HSE06 on r²SCAN+rVV10 geometries predicts that an α-In2Se3-type monolayer of AlGaSSe2 (Se-Al-S-Ga-Se from the bottom) (the polar form is the one with its fourfold metal below, in the reversed form with its fourfold metal above, on the polar form's lattice) (remark: not checked against measurements; the polar form has no barrier to reversal) has a theoretical band gap of 2.17 eV.
HSE06 on r²SCAN+rVV10 geometries predicts that the tetragonal (P42/nmc) phase of ZrO₂ doped with Sc on 12.5% of cation sites, with 3.12% of the O sites vacant for charge compensation (coherent with the (111) plane of the polar phase at +2% biaxial strain, in its own most stable orientation, one SQS supercell (Zr₂₈Sc₄O₆₂)) (remark: not checked against measurements; the tetragonal cell is distorted, and is tetragonal only on average) has a theoretical band gap (counting any defect levels) of 5.55 eV.
HSE06 on r²SCAN+rVV10 geometries gives planar-constrained hexagonal h-Al₀.₆₇Sc₀.₃₃N with 8.33% of the cations replaced by Mg and 8.33% by Si (fully relaxed Al₂₄Sc₁₆Si₄Mg₄N₄₈ supercell, one special quasi-random structure) (remark: this method missed its lab check) a theoretical band gap (counting any defect levels) of 2.74 eV.
DD-PBE0 on r²SCAN+rVV10 geometries predicts that Ca-alloyed RP Sr₄Ti₃O₁₀ (2 Sr → Ca per 2 f.u.) (lowest arrangement found, stress-free, space group Pc) (remark: not checked against measurements; the Ruddlesden-Popper cell can't hold tilts that may lower it) has a theoretical band gap of 3.51 eV.